First-principles data

## K4ZnBeO4 (space group I222, orthorhombic)
r2SCAN meta-GGA results
remark: without LO-TO splitting
top zone-centre optical mode: 637 1/cm